{"formula": "Y6In3O2", "sg": "I4/mmm", "case": "+1.6% biaxial strain in the (001) plane", "xc": "r2SCAN+D3(BJ)-ATM", "density of states within about 0.4 eV of the Fermi level [states/eV per atom]": 0.454, "energy relative to the unstrained cell [meV/atom]": 4.574, "mean in-plane stress, positive in tension [GPa]": 1.955}
{"formula": "monoclinic LaY₅Sb₆", "sg": "C2/m", "case": "applied [100]–[010] shear of +3%", "xc": "DFT-PBEsol", "density of states within about 0.4 eV of the Fermi level [states/eV per atom]": 0.178, "energy relative to the unstrained cell [meV/atom]": 3.112, "shear stress [GPa]": 1.119}
{"formula": "trigonal KMoOsO₆", "sg": "P3̄1c", "xc": "DFT-PBEsol", "density of states within about 0.4 eV of the Fermi level [states/eV per atom]": 0.498, "spin polarisation near the Fermi level [%]": 3.05, "largest spin moment on one atom [μB]": 0.857}
{"formula": "Ni2TeSe3", "sg": "R-3m", "xc": "rev-vdW-DF2", "density of states within about 0.4 eV of the Fermi level [states/eV per atom]": 0.588}